Calculated properties

When Cs5RbBr6 [P2/m] (lattice parameters set to Cs5RbI6 values) is calculated with DFT (PBEsol), the calculated band gap is 3.49 eV.